Calculated properties

According to AM05, Ir<sub>2</sub>InPb in P4/mmm, #123 has an enthalpy of formation of 0.27 eV per atom.

According to SCAN, ZrTiSe<sub>3</sub>Te in P3m1, #156 (remark: doubtful: it includes the strain energy of another functional's geometry) has an enthalpy of formation of -1.27 eV per atom.

According to optPBE-vdW, BaPdBi<sub>2</sub> in Cmcm, #63 has an enthalpy of formation of -0.67 eV per atom.

At the r²SCAN+rVV10 level, Sr<sub>2</sub>Al<sub>7</sub>GaS<sub>14</sub> in P1, #1 shows an enthalpy of formation of -1.49 eV per atom.